DFT results

crystal	system	method	remark	intensity-weighted centroid of the harmonic frequencies [cm-1]
(101)-oriented alpha-cristobalite SiO2 with 4.9 Q3 Si-OH surface sites per nm²	band of the bend of OH bonded to Si (mixed with the Si-O stretch of OH bonded to Si; motion of the slab's own bonds; 2 modes per cell) at the reacting site before the step O-H* + SiMe3(NEt2) → O-SiMe2(NEt2)* + CH4, simulation cell of 1.6 nm²	DFT-PBEsol	such values missed their lab check in r2SCAN+rVV10	991